Simulation summary

PET-OMAD-S (machine-learned potential) gives a neutral Sc-on-Hf antisite defect in trigonal ScHf₂C₃ [P-3m1] (24-atom host supercell, chemical potentials taken from the elemental phases) an E_form of 1.58 eV.
DFT (r2SCAN) predicts that a (100) slab of tetragonal CaPd₂As₂ [I4/mmm] (film thickness 8.6 Å) has a work function φ of 4.14 eV.
SevenNet-l3i5 (machine-learned potential) predicts that a neutral vacancy on the Cd sublattice (site 4 of 4) in monoclinic MgCd₄ZnSe₆ [Cm] (36-atom host supercell, chemical potentials taken from the elemental phases) has an E_form of 2.66 eV.
DFT (PBE) gives N at the C position (next to 3 Si and 1 V) in trigonal Ta₂VSi₃C₆ [P3m1] (dopant: N, 16.7%) an electronic DOS in a window of about ±0.4 eV centered on the Fermi energy of 0.413 states/eV per atom, a spin polarisation of the electronic states near the Fermi level of 15.95 %, a M_tot per cell of 0.514 Bohr magnetons and a largest on-site spin moment of 0.419 Bohr magnetons.
DFT (PBE) predicts that Au substituting for Cu in CuOsO3 [R-3c] (1 in 8) has a substitution energy E_sub of 2.47 eV.
DFT (r2SCAN) predicts that W4Mo2Ir3Ag3 [Pm] has an a-axis lattice constant of 4.944 Å, a unit cell dimension b of 4.508 Å and a c-axis length of 8.317 Å.
PBE+D3(BJ) predicts that an atomically thin sheet of rhombohedral Bi₂Te₂Se [R-3m] (layer count 2) has a mean NN distance of 3.050 Å, a thickness t measured between outermost atomic centres of 17.18 Å and an avg. interlayer spacing of 9.940 Å.
DFT (PBEsol) predicts that a (100) slab of D022 niobium trialuminide [I4/mmm] (film thickness 7.6 Å) has an electronic DOS in a window of about ±0.2 eV centered on the Fermi energy of 0.605 states/eV per atom.